Calculated properties

compound	symmetry	method	remark	energy of mixing from GeSi3 and CSi3 in the C2/m structure [meV/atom]
GeCSi6	Cm, No. 8	PET-MAD-S 1.6 (machine-learned potential)	doubtful: the cell and its end members may not have kept one structure	-129.9